First-principles data

At the r²SCAN+rVV10 with HSE06 band edges level, a cubic ZrC(100)/trigonal TiS₂(0001) stack (remark: this method failed a lab check: a barrier's change between two metals on one substrate) shows a Schottky barrier height for electrons of 0.27 eV and a Schottky barrier height for holes of 0.35 eV.